We ran PBEsol on orthorhombic NiCoSc₆ [Pmmm] and found that its electronic density of states near the Fermi level (within about 0.4 eV) is 1.384 states/eV per atom, its electron spin polarization in an energy window around E_F is 1.88 %, its largest on-site spin moment is 0.138 Bohr magnetons and its ΔE vs. I4/mmm order is -0.856 meV/atom.
We ran MGGAC on tetragonal Ni₃Mn₂CoFe₆ [P4mm] and found that its electronic density of states near the Fermi level (within about 0.4 eV) is 0.669 states/eV per atom, its electron spin polarization in an energy window around E_F is -31.70 % and its largest on-site spin moment is 3.148 Bohr magnetons.
When orthorhombic Hf₂Mg₂SbAs [Cmcm] (+0.5% biaxial strain in the (001) plane) is calculated with r2SCAN+D3(BJ)-ATM, the electronic density of states near the Fermi level (within about 0.4 eV) is 0.397 states/eV per atom, the strain energy is 0.717 meV/atom and the mean in-plane stress (negative in compression) is 1.048 GPa.
We ran PBEsol on Sr2LaFe3O9 [P-3m1] (+1% biaxial strain in the (0001) plane) and found that its electronic density of states near the Fermi level (within about 0.4 eV) is 0.329 states/eV per atom, its electron spin polarization in an energy window around E_F is -49.76 %, its largest on-site spin moment is 2.721 Bohr magnetons, its strain energy is 2.176 meV/atom and its mean in-plane stress (negative in compression) is 3.454 GPa. Experiment gives unstrained Sr2LaFe3O9 (phase not stated) an ordered moment of 2.8 μB (for Fe, Fe5+ site, charge-ordered state, approximate, neutron diffraction).
When orthorhombic GaCo₂BaAs [Cmme] (no spin) is calculated with N12, the electronic density of states near the Fermi level (within about 0.4 eV) is 0.724 states/eV per atom.
We ran PBEsol on TaV3Cu2 [Pm] and found that its electronic density of states near the Fermi level (within about 0.4 eV) is 0.880 states/eV per atom.
When monoclinic V₆PdPtSi₄ [Pm] (-3% uniaxial strain along [010]) is calculated with HSE12s, the electronic density of states near the Fermi level (within about 0.4 eV) is 0.453 states/eV per atom.
We ran r2SCAN+D3(BJ) on orthorhombic Sn₃Nb₂Ge [Fdd2] (+1.2% uniaxial strain along [001]) and found that its electronic density of states near the Fermi level (within about 0.4 eV) is 0.491 states/eV per atom.
We ran PBEsol on monoclinic MnGaLi₂Se₄ [P2/m] (spins ferromagnetic) and found that its electronic density of states near the Fermi level (within about 0.4 eV) is 0.294 states/eV per atom, its electron spin polarization in an energy window around E_F is 26.07 % and its largest on-site spin moment is 3.405 Bohr magnetons.
When tetragonal ZrHfSc₆Mg₄ [I4/mmm] (+2% biaxial strain in the (001) plane) is calculated with rev-vdW-DF2, the electronic density of states near the Fermi level (within about 0.4 eV) is 1.134 states/eV per atom.
We ran LDA (VWN) on monoclinic SnCdCu₂Se₄ [C2] and found that its electronic density of states near the Fermi level (within about 0.4 eV) is 0.473 states/eV per atom.
We ran vdW-DF2 on monoclinic InSbTe₃ [Cm] and found that its electronic density of states near the Fermi level (within about 0.4 eV) is 0.226 states/eV per atom.
When tetragonal AgNiPt₄ [P4/mmm] (spins alternating (110) planes) is calculated with r²SCAN (remark: doubtful: differences from other cells or methods may come from unequal k-meshes, smearings or other settings), the electronic density of states near the Fermi level (within about 0.4 eV) is 0.957 states/eV per atom.
We ran LDA on rhombohedral IrMg₃O₆ [R3̄] and found that its electronic density of states near the Fermi level (within about 0.4 eV) is 0.612 states/eV per atom.
We ran r²SCAN on tetragonal AlAu₆Ru [P4/mmm] and found that its electronic density of states near the Fermi level (within about 0.4 eV) is 0.483 states/eV per atom and its largest on-site spin moment is 1.434 Bohr magnetons.
When Mn3Co2Ni7 [Pmmm] (at 8 GPa) is calculated with PBEsol, the electronic density of states near the Fermi level (within about 0.4 eV) is 1.268 states/eV per atom, the electron spin polarization in an energy window around E_F is 25.12 % and the largest on-site spin moment is 2.680 Bohr magnetons.